crystal	symmetry	system	theory	remark	result
tungsten disilicide	I4/mmm	vacancy-assisted Nb migration, W sublattice, paired with V_W, rich limits at the elemental references or the onset of spontaneous vacancy formation, other compounds not considered	RPBE on r2SCAN geometries	the same calculation in r2SCAN missed its lab check; may not be converged with the cell's size; a structure wasn't relaxed in its final electronic state; an upper bound; diffusion in real samples may be far faster	activation energy of diffusion with equilibrium vacancies (W-rich) 9.33 eV; activation energy of diffusion with equilibrium vacancies (Si-rich) 8.42 eV
pentatitanium trisilicide	P6_3/mcm	interstitial Ir (Ir_i)	RPBE on r2SCAN geometries	not checked against measurements	solution energy (against bulk Ir) 0.56 eV